| compound | symmetry | functional | ΔE$_f$ [eV atom⁻¹] |
|---|---|---|---|
| DyUSe$_4$ | C2/m, monoclinic | r²SCAN+rVV10 | -1.63 |
| HoFe5P3 | Pnma | DFT (r2SCAN) | -0.63 |
| Ti3NbGa | P21/m | DFT (r2SCAN) | -0.22 |
| YCuTeS | P2$_1$/c, monoclinic | DFT (r2SCAN) | -1.35 |